Calculated properties

transition-state theory on optB88-vdW//r2SCAN+rVV10 (no better than guessing on published processes) predicts that the initial uptake of Mo(C6H6)2 after the inhibitor acetic acid (100 Pa; a full layer wherever it stays) on bare TiN(100) against amorphous SiO₂ terminated by 4.1 OH per nm² (at 10 Pa precursor) (remark: r2SCAN+rVV10 missed its lab check on sticking probabilities; first steps on ideal surfaces, not a film's selectivity; one patch of a glass that a learned potential made; the slab has a lower form; this approach missed its lab check on selectivity; uptake on SiO2 is rough; uptake on TiN(100) is rough) has a base-10 logarithm of the TiN(100)-to-SiO₂ uptake rate ratio at 150 °C of -23.2.